Simulation summary

Compound  Symmetry  Theory  Density of states within about 0.2 eV of the Fermi level [states/eV per atom]  Spin polarisation near the Fermi level [%]  Largest spin moment on one atom [μB]
hexagonal LuNi5 intermetallic  P6/mmm  DFT-PBEsol  1.075  -19.55  0.342